First-principles data

WMoO4 [Cm] by PBE (remark: doubtful) => electron band mass 0.66 m0